Calculated properties

- o-HfO2 (Pca21), Si(Hf)-Y(Hf) complex, charge 0, spin 1/2, about C1 symmetry, nucleus: O with 1 Si at 1.71 Å and 3 Hf at 2.28 to 2.72 Å, 2.53 Å from the atom with the most spin: hybrid DFT (HSE06) (remark: a lower, rearranged state exists; the electron may be partly the host's own) isotropic ¹⁷O hyperfine coupling a -6.00 MHz, axial ¹⁷O hyperfine coupling b (A∥ = a + 2b) -4.94 MHz, quadrupole coupling eQVzz/h of ¹⁷O -4.49 MHz, field-gradient asymmetry η 0.29, net spin on the atom (in its Voronoi cell) 0.026 electrons, net s spin on the atom (in its PAW sphere) 0.001 electrons